* Pr-Pd-Sn compound PrPdSn (space group P-62m), (10-10) slab, top layer a half layer of PrPdSn, then Sn: DFT (r2SCAN) WF 3.78 eV